Computed values

GFN1-xTB (tight binding) gives tungsten diselenide in R3̄m a density of states within about 0.2 eV of the Fermi energy of 0.249 states/eV per atom.
DD-r2SCANH gives V2MoO8 in Cmm2 (+1.5% uniaxial strain along [100], other dimensions held) a theoretical VBM–CBM gap of 2.2 eV.